DFT results

We ran r2SCAN+rVV10 on V2Ni2O7 (space group P21/c) and found that its net spin moment is 0.00 μB per atom.
We ran DFT-PBEsol on In2Hf5B8 (space group P-6m2) and found that its net spin moment is 0.00 μB per atom.
We ran r2SCAN+U+rVV10 on NiSe2O7 (space group C2/c) and found that its net spin moment is 0.00 μB per atom.
When Sn4Ni20CsTe8 (space group Cmmm) is calculated with r2SCAN+rVV10 (remark: the magnetic order is undecided), the net spin moment is 0.06 μB per atom.